DFT results

* N in place of one Ti atom in the top plane of the Si/Ti-terminated C54-TiSi2(131) surface, axes a < b < c, N relaxes off the site: rev-vdW-DF2 (remark: metastable, as the impurity lies lower away from the site) shortest d(N–Ti) 2.20 angstrom